GaN, Rh interstitial, charge +2, spin 1/2, about Cs symmetry, nucleus: Ga with 4 N at 1.93 to 2.01 Å, 4.14 Å from the atom with the most spin, mean of 2 alike
functional: r²SCAN on HSE06 geometries
⁶⁹Ga quadrupole coupling constant: 25.2 MHz
Voronoi spin population of the atom: 0.004 electrons